DFT results

## amorphous HfO2 with 6.7 OH per nm², carrying the product of O-H* + Ru(PhEt)(Et-chd) → O-Ru(PhEt)(Et-chd·H)*, reaction Ru(PhEt)(Et-chd·H)* + H2 → Ru(Et-chd·H)(H2)* + PhEt (with further changes of bonds), 1.19 nm² cell, gas at 10 Pa
transition-state theory on rev-vdW-DF2//r2SCAN+rVV10 results
remark: not checked against measurements; a lower path may exist; one patch of a glass that a learned potential made; the precursor's own reaction is doubtful; the saddle covers only part of the step; with estimated vibrations
log10(k/s⁻¹) from the adsorbed state at 250 °C: -0.6